Computed values

hybrid DFT (HSE06) run on InAl3P4 (Cm), (010) surface, 5.9 Å film finished: calculated energy gap = 1.97 eV